Calculations on an antiparallel bilayer of ZrSe2 on GaSe midway between AbbA BaC and AbbA CbA stacking (atomic planes listed from the bottom, A/B/C for anions, layers strained to share one in-plane unit cell) with rev-vdW-DF2 (remark: not checked against measurements) yield a dipole potential step (upper vacuum relative to lower vacuum) of -90.5 mV.